DFT results

crystal	space group	functional	formation energy [eV/atom]	experiment
CaCo₂O₅Sr	Pmmm	r2SCAN	-2.1	-
Br₄I₂RaSr₂	P3̄m1	vdW-DF3-opt2	-2.0	-
ScCrF6	P21/c	r2SCAN+U	-3.7	-
ordered Zr₀.₅Ti₀.₅Rh	Fm3̄m	r2SCAN	-0.8	-
CuMgNi₃O₅	C2/m	r2SCAN	-1.4	-
Cu3Fe2CrO6	C2/m	r2SCAN+U	-1.4	-
I₈MoNb	Ccc2	r2SCAN+rVV10	-0.4	-
O₂Ti	C2	HSE06	-3.1	O2Ti (rutile, P42/mnm): formation enthalpy -218 kcal/mol, or -3.151 eV/atom (298 K)
Tl5Nb2S4Cl9	Immm	r2SCAN+rVV10	-1.3	-
B₂Ba₂O₆Yb	C2/m	r2SCAN	-3.1	-
BeMg₂Se₄Zn	I4̄	r2SCANh	-1.2	-
PaTiU	P6̄m2	r2SCAN	0.0	-